- Cd$_{2}$PCl (R3m, #160), (11$\bar{2}$0) face, 4.3 Å slab: r2SCAN+D4 calculated band gap 2.2 eV
- Sn$_{2}$SSe (Amm2, #38), atomically thin sheet, 3L: HSE06@PBE calculated band gap 1.0 eV